Relaxed structures from a DFT study of the In vacancy at the P core of the Lomer edge dislocation in InP (F-43m)

They can include metastable forms and reference structures, such as a clean host or a free molecule. Learned potentials proposed many of the starting structures, and made any amorphous part.

The defect in the dipole's cell (In279P280, charge -3), relaxed in r2SCAN:
559
Lattice="20.6708 -20.9767 -2.0937 20.6722 20.9767 2.0832 0 0 16.707" pbc="T T T"
In 13.064 -12.512 -0.05
In 20.675 -18.755 -0.006
P 22.839 -17.257 -0.008
P 18.702 -17.202 -0.006
In 21.236 -12.778 -0.012
In 25.382 -12.812 -0.012
In 17.167 -12.661 -0.017
P 27.545 -11.369 -0.011
P 23.328 -11.273 -0.01
P 19.248 -11.213 -0.013
P 11.029 -11.054 0.006
P 15.17 -11.139 -0.027
In 8.951 -6.895 0.003
In 13.1 -6.896 -0.003
In 17.188 -6.832 -0.006
In 21.212 -6.739 -0.008
In 25.372 -6.74 -0.011
In 29.596 -6.67 -0.009
In 33.797 -6.669 -0.009
P 11.026 -5.518 -0.002
P 6.932 -5.412 0
P 15.12 -5.416 -0.005
P 19.13 -5.231 -0.006
P 23.249 -5.225 -0.009
P 27.429 -5.188 -0.012
P 35.964 -5.182 -0.011
P 31.698 -5.086 -0.01
In 9.659 -1.205 -0.003
In 12.402 -1.206 -0.005
In 5.714 -0.828 -0.003
In 16.351 -0.83 -0.007
In 1.543 -0.747 -0.004
In 20.524 -0.749 -0.013
In 24.76 -0.7 -0.024
In 38.66 -0.719 -0.018
In 29.102 -0.625 0.03
In 34.37 -0.629 -0.005
In 29.904 2.672 2.039
P 20.216 -20.201 2.083
In 23.109 -15.783 2.08
In 18.985 -15.739 2.081
P 25.269 -14.318 2.08
P 21.096 -14.247 2.082
P 17.095 -14.081 2.081
In 19.283 -9.761 2.076
In 23.359 -9.766 2.078
In 27.548 -9.814 2.077
In 11.033 -9.663 2.096
In 15.192 -9.723 2.064
P 8.925 -8.303 2.089
P 13.131 -8.299 2.087
P 17.248 -8.272 2.074
P 25.449 -8.269 2.077
P 21.305 -8.226 2.078
P 29.621 -8.235 2.077
In 11.029 -4.11 2.086
In 7.063 -3.992 2.087
In 14.995 -3.995 2.081
In 18.916 -3.761 2.082
In 23.047 -3.725 2.075
In 27.288 -3.674 2.081
In 36.104 -3.661 2.078
In 31.696 -3.539 2.09
P 9.078 -2.56 2.086
P 12.981 -2.562 2.084
P 5.248 -2.263 2.086
P 16.811 -2.267 2.082
P 20.901 -2.216 2.077
P 25.079 -2.195 2.069
P 29.387 -2.153 2.097
P 38.325 -2.201 2.073
P 34.008 -2.12 2.081
In 8.504 2.018 2.085
In 13.557 2.016 2.084
In 4.197 2.192 2.087
In 17.862 2.19 2.084
In 22.051 2.218 2.087
In 26.144 2.271 2.075
In 37.253 2.253 2.079
In 33.425 2.762 2.057
P 11.03 3.204 2.084
P 6.45 3.613 2.086
P 15.609 3.611 2.083
P 19.888 3.718 2.083
P 24.014 3.778 2.079
P 27.845 4.093 2.06
P 35.542 4.07 2.073
P 31.635 4.463 2.051
In 8.944 7.998 2.083
In 13.114 7.996 2.081
In 17.345 8.161 2.079
In 21.487 8.195 2.072
In 25.547 8.318 2.067
In 29.594 8.581 2.124
P 11.029 9.584 2.083
P 15.182 9.607 2.082
P 19.395 9.705 2.079
P 23.466 9.77 2.075
P 27.484 9.914 2.092
In 17.35 14.24 2.083
In 21.511 14.243 2.083
In 25.524 14.168 2.084
P 19.473 15.755 2.083
P 23.583 15.766 2.083
In 31.678 5.799 4.146
In 20.687 -18.757 4.17
P 22.848 -17.255 4.17
P 18.718 -17.198 4.172
In 21.25 -12.772 4.17
In 25.389 -12.81 4.168
In 17.19 -12.649 4.171
In 13.111 -12.46 4.173
P 27.549 -11.366 4.167
P 23.338 -11.267 4.169
P 19.267 -11.202 4.171
P 11.021 -11.077 4.174
P 15.211 -11.102 4.173
In 8.953 -6.894 4.174
In 13.108 -6.892 4.172
In 17.18 -6.849 4.17
In 21.207 -6.741 4.168
In 25.363 -6.748 4.169
In 29.591 -6.678 4.169
In 33.803 -6.678 4.171
P 11.029 -5.52 4.173
P 6.933 -5.413 4.174
P 15.126 -5.413 4.17
P 19.121 -5.24 4.168
P 23.245 -5.225 4.164
P 27.42 -5.198 4.17
P 35.967 -5.187 4.167
P 31.699 -5.1 4.174
In 9.658 -1.207 4.174
In 12.4 -1.209 4.173
In 1.555 -0.753 4.176
In 5.719 -0.83 4.175
In 16.338 -0.836 4.171
In 20.498 -0.763 4.17
In 24.721 -0.732 4.166
In 28.99 -0.667 4.168
In 38.682 -0.732 4.165
In 34.403 -0.65 4.168
P 7.934 0.627 4.174
P 14.125 0.624 4.173
P 3.745 0.747 4.176
P 18.31 0.742 4.172
P 22.507 0.768 4.173
P 26.721 0.841 4.166
P 36.678 0.835 4.17
P 30.567 1.375 4.185
P 32.799 1.381 4.164
In 11.028 4.798 4.172
In 6.649 5.105 4.174
In 15.406 5.103 4.172
In 19.614 5.192 4.171
In 23.732 5.239 4.167
In 27.706 5.503 4.154
In 35.667 5.5 4.161
P 8.921 6.432 4.173
P 13.135 6.431 4.172
P 17.455 6.658 4.173
P 21.622 6.733 4.171
P 25.613 6.907 4.17
P 29.591 7.147 4.176
P 33.774 7.131 4.161
In 11.027 11.151 4.172
In 15.175 11.162 4.171
In 19.36 11.213 4.167
In 23.432 11.222 4.164
In 27.494 11.31 4.18
P 13.103 12.744 4.172
P 17.27 12.712 4.17
P 25.441 12.747 4.173
P 21.41 12.756 4.168
In 19.685 17.248 4.171
In 23.807 17.233 4.169
P 21.821 18.772 4.169
P 20.216 -20.201 6.259
In 23.109 -15.782 6.259
In 18.985 -15.738 6.262
P 25.269 -14.318 6.258
P 21.096 -14.246 6.26
P 17.095 -14.081 6.261
In 19.283 -9.757 6.264
In 23.356 -9.767 6.261
In 27.546 -9.816 6.258
In 11.033 -9.662 6.252
In 15.193 -9.721 6.28
P 8.925 -8.302 6.261
P 13.131 -8.298 6.259
P 17.248 -8.268 6.268
P 25.446 -8.272 6.259
P 21.306 -8.222 6.261
P 29.62 -8.238 6.257
In 11.028 -4.111 6.261
In 7.063 -3.994 6.263
In 14.992 -3.998 6.261
In 18.907 -3.768 6.257
In 23.033 -3.738 6.258
In 27.276 -3.678 6.258
In 36.109 -3.665 6.255
In 31.692 -3.533 6.257
P 9.077 -2.561 6.262
P 12.979 -2.564 6.261
P 5.25 -2.264 6.263
P 16.805 -2.269 6.261
P 20.89 -2.224 6.258
P 25.061 -2.208 6.259
P 38.332 -2.207 6.254
P 29.367 -2.135 6.258
P 34.014 -2.12 6.256
In 8.505 2.017 6.263
In 13.552 2.015 6.262
In 4.203 2.192 6.264
In 17.852 2.187 6.26
In 22.036 2.215 6.26
In 26.121 2.253 6.258
In 37.274 2.254 6.255
In 29.91 2.751 6.26
In 33.454 2.751 6.255
P 11.028 3.205 6.262
P 6.454 3.614 6.263
P 15.602 3.612 6.261
P 19.876 3.719 6.261
P 24.001 3.778 6.259
P 27.815 4.089 6.259
P 35.562 4.073 6.255
P 31.683 4.475 6.258
In 8.945 7.998 6.262
In 13.109 7.998 6.262
In 17.334 8.166 6.262
In 21.467 8.207 6.26
In 25.52 8.337 6.26
In 29.588 8.536 6.258
P 11.027 9.586 6.262
P 15.174 9.611 6.262
P 19.38 9.714 6.261
P 23.445 9.784 6.261
P 27.49 9.896 6.259
In 17.354 14.235 6.261
In 21.513 14.238 6.259
In 25.521 14.172 6.258
P 19.477 15.752 6.259
P 23.58 15.768 6.258
In 20.675 -18.755 8.347
P 22.839 -17.257 8.346
P 18.701 -17.202 8.349
In 25.381 -12.812 8.349
P 27.545 -11.369 8.348
P 11.03 -11.053 8.342
In 8.951 -6.894 8.348
In 13.1 -6.895 8.349
In 25.364 -6.746 8.347
In 29.591 -6.677 8.345
In 33.802 -6.677 8.345
P 11.026 -5.517 8.35
P 27.421 -5.197 8.347
P 35.966 -5.185 8.345
P 31.699 -5.099 8.341
In 20.498 -0.764 8.348
In 28.989 -0.667 8.347
In 38.682 -0.732 8.343
In 34.403 -0.65 8.345
P 14.124 0.624 8.35
P 18.31 0.742 8.348
P 22.506 0.767 8.347
P 26.72 0.84 8.349
P 36.678 0.835 8.341
P 30.567 1.375 8.334
P 32.799 1.381 8.346
In 35.667 5.5 8.349
P 21.622 6.733 8.349
P 25.612 6.907 8.35
P 29.592 7.147 8.34
In 27.494 11.311 8.338
P 25.441 12.749 8.345
In 19.691 17.242 8.348
In 23.81 17.23 8.348
P 21.825 18.769 8.348
In 21.236 -12.778 8.353
In 17.167 -12.66 8.359
In 13.065 -12.511 8.396
P 23.327 -11.272 8.35
P 19.249 -11.211 8.353
P 15.17 -11.137 8.37
In 17.187 -6.831 8.351
In 21.21 -6.737 8.351
P 6.933 -5.412 8.352
P 15.12 -5.415 8.35
P 19.129 -5.229 8.352
P 23.247 -5.222 8.353
In 9.658 -1.209 8.351
In 12.399 -1.21 8.35
In 1.555 -0.753 8.354
In 5.719 -0.831 8.353
In 16.337 -0.836 8.35
In 24.721 -0.732 8.353
P 7.934 0.626 8.351
P 3.746 0.747 8.353
In 11.028 4.798 8.352
In 6.649 5.105 8.353
In 15.407 5.103 8.351
In 19.614 5.192 8.352
In 23.731 5.239 8.352
In 27.706 5.504 8.364
In 31.678 5.799 8.371
P 8.921 6.432 8.352
P 13.135 6.432 8.351
P 17.455 6.659 8.351
P 33.774 7.131 8.352
In 11.027 11.149 8.353
In 15.177 11.159 8.354
In 19.361 11.213 8.354
In 23.432 11.223 8.356
P 13.105 12.739 8.353
P 17.271 12.711 8.352
P 21.411 12.758 8.352
P 20.197 -20.202 10.432
In 23.084 -15.786 10.44
In 18.941 -15.746 10.445
P 21.063 -14.257 10.44
P 25.252 -14.324 10.436
P 17.04 -14.099 10.446
In 19.283 -9.757 10.438
In 23.358 -9.765 10.438
In 27.548 -9.814 10.435
In 11.022 -9.663 10.437
In 15.197 -9.704 10.44
P 8.922 -8.295 10.438
P 13.124 -8.298 10.438
P 17.254 -8.26 10.438
P 25.449 -8.269 10.437
P 21.306 -8.224 10.437
P 29.621 -8.234 10.435
In 11.027 -4.11 10.44
In 7.063 -3.994 10.441
In 14.993 -3.996 10.439
In 18.917 -3.756 10.441
In 23.048 -3.722 10.442
In 27.288 -3.673 10.435
In 36.104 -3.661 10.434
In 31.695 -3.538 10.424
P 9.077 -2.561 10.441
P 12.979 -2.562 10.44
P 5.249 -2.264 10.441
P 16.808 -2.267 10.44
P 20.902 -2.212 10.443
P 29.387 -2.151 10.419
P 38.324 -2.2 10.436
P 34.008 -2.121 10.432
In 8.503 2.017 10.441
In 13.557 2.015 10.439
In 4.197 2.192 10.441
In 17.862 2.19 10.437
In 22.05 2.217 10.434
In 26.142 2.272 10.44
In 37.253 2.252 10.432
P 11.03 3.204 10.44
P 6.45 3.613 10.441
P 15.609 3.611 10.439
P 19.888 3.718 10.44
P 24.013 3.777 10.439
P 35.542 4.07 10.437
In 8.943 7.997 10.442
In 13.114 7.996 10.443
In 17.346 8.161 10.445
In 21.487 8.195 10.448
In 29.595 8.582 10.391
P 11.029 9.583 10.442
P 15.182 9.607 10.443
P 19.396 9.705 10.443
P 23.466 9.77 10.445
P 27.485 9.914 10.425
In 17.353 14.238 10.44
In 21.511 14.244 10.439
In 25.524 14.168 10.435
P 19.474 15.756 10.44
P 23.583 15.766 10.436
P 25.08 -2.193 10.451
In 29.904 2.672 10.48
In 33.425 2.762 10.453
P 27.844 4.093 10.457
P 31.635 4.464 10.465
In 25.547 8.319 10.453
In 20.585 -18.746 12.523
P 22.782 -17.263 12.523
P 18.573 -17.21 12.525
In 21.236 -12.778 12.525
In 25.381 -12.813 12.523
In 17.172 -12.656 12.525
In 13.09 -12.473 12.527
P 27.545 -11.369 12.522
P 23.327 -11.273 12.524
P 19.252 -11.209 12.524
P 11.024 -11.054 12.528
P 15.19 -11.114 12.526
In 8.95 -6.895 12.529
In 13.099 -6.896 12.527
In 17.187 -6.831 12.526
In 21.211 -6.738 12.525
In 25.372 -6.739 12.525
In 29.596 -6.67 12.521
In 33.798 -6.67 12.524
P 11.025 -5.518 12.528
P 6.932 -5.412 12.53
P 15.119 -5.416 12.526
P 19.13 -5.23 12.526
P 23.249 -5.225 12.525
P 27.429 -5.187 12.527
P 35.964 -5.182 12.523
P 31.699 -5.086 12.524
In 9.658 -1.206 12.529
In 12.401 -1.206 12.529
In 5.714 -0.829 12.53
In 16.351 -0.83 12.529
In 1.543 -0.748 12.533
In 20.524 -0.746 12.534
In 24.761 -0.697 12.544
In 38.66 -0.719 12.527
In 29.1 -0.623 12.486
In 34.369 -0.63 12.517
P 7.93 0.626 12.529
P 14.134 0.622 12.526
P 3.736 0.746 12.529
P 18.331 0.743 12.523
P 22.546 0.774 12.521
P 26.801 0.825 12.492
P 36.644 0.832 12.515
P 32.692 1.34 12.472
In 11.032 4.798 12.531
In 6.639 5.104 12.531
In 15.427 5.1 12.532
In 19.656 5.183 12.54
In 35.607 5.476 12.548
P 8.917 6.428 12.529
P 13.146 6.426 12.53
P 17.484 6.648 12.532
P 21.674 6.713 12.535
P 25.674 6.882 12.545
P 29.594 7.242 12.491
In 11.027 11.151 12.529
In 15.176 11.163 12.53
In 19.361 11.214 12.528
In 23.431 11.229 12.526
In 27.499 11.309 12.518
P 13.103 12.744 12.53
P 17.271 12.713 12.529
P 25.444 12.748 12.523
P 21.409 12.76 12.526
In 19.685 17.249 12.529
In 23.808 17.23 12.526
P 21.823 18.771 12.528
P 30.496 1.471 12.629
In 23.8 5.213 12.557
In 27.803 5.512 12.574
In 31.54 5.714 12.637
P 33.664 7.048 12.568
P 20.197 -20.201 14.615
In 23.084 -15.787 14.606
In 18.941 -15.747 14.604
P 21.063 -14.258 14.609
P 25.252 -14.324 14.609
P 17.039 -14.1 14.603
In 19.283 -9.757 14.611
In 23.359 -9.765 14.611
In 27.55 -9.813 14.609
In 11.022 -9.663 14.618
In 15.198 -9.704 14.613
P 8.922 -8.296 14.619
P 13.124 -8.299 14.616
P 17.254 -8.26 14.613
P 25.45 -8.269 14.61
P 21.306 -8.225 14.611
P 29.622 -8.232 14.609
In 11.027 -4.111 14.617
In 7.063 -3.994 14.619
In 14.993 -3.996 14.614
In 18.918 -3.759 14.614
In 23.052 -3.727 14.612
In 27.316 -3.651 14.611
In 36.094 -3.654 14.609
In 31.676 -3.516 14.61
P 9.077 -2.56 14.617
P 12.979 -2.563 14.615
P 5.248 -2.264 14.618
P 16.81 -2.269 14.614
P 20.905 -2.219 14.613
P 25.085 -2.203 14.613
P 38.322 -2.204 14.608
P 29.392 -2.106 14.611
P 34.002 -2.109 14.61
In 8.494 2.022 14.616
In 13.589 2.021 14.615
In 4.159 2.197 14.617
In 17.948 2.198 14.614
In 22.267 2.245 14.615
In 26.658 2.27 14.613
In 37.054 2.295 14.608
In 33.029 2.695 14.608
P 11.037 3.201 14.616
P 6.428 3.61 14.617
P 15.66 3.605 14.615
P 20.014 3.704 14.615
P 24.339 3.751 14.613
P 35.222 4.044 14.608
P 28.574 4.119 14.611
P 30.879 4.219 14.613
In 8.943 7.998 14.616
In 13.115 7.996 14.616
In 17.345 8.162 14.616
In 21.484 8.197 14.614
In 25.535 8.337 14.614
In 29.584 8.576 14.611
P 11.029 9.583 14.616
P 15.182 9.607 14.617
P 19.394 9.706 14.614
P 23.456 9.78 14.614
P 27.482 9.922 14.612
In 17.351 14.241 14.616
In 21.512 14.243 14.614
In 25.525 14.166 14.613
P 19.474 15.755 14.615
P 23.584 15.764 14.613
P 30.496 1.47 16.598
In 27.804 5.511 16.649
In 31.54 5.713 16.588
P 7.93 0.626 16.704
P 14.134 0.623 16.704
P 3.736 0.747 16.707
P 18.331 0.743 16.705
P 22.545 0.772 16.708
P 26.801 0.82 16.73
P 36.645 0.834 16.703
P 32.692 1.34 16.744
In 11.032 4.798 16.7
In 6.639 5.104 16.702
In 15.427 5.1 16.698
In 19.656 5.184 16.69
In 23.8 5.213 16.669
In 35.606 5.476 16.668
P 8.917 6.428 16.703
P 13.146 6.426 16.701
P 17.484 6.648 16.7
P 21.674 6.713 16.693
P 25.675 6.882 16.682
P 33.664 7.047 16.651
P 29.593 7.242 16.731
In 11.027 11.152 16.703
In 15.175 11.163 16.703
In 19.361 11.214 16.701
In 23.431 11.228 16.702
In 27.499 11.309 16.707
P 13.103 12.745 16.704
P 17.27 12.713 16.703
P 25.444 12.747 16.704
P 21.409 12.76 16.702
In 19.683 17.248 16.703
In 23.808 17.23 16.701
P 21.821 18.769 16.702
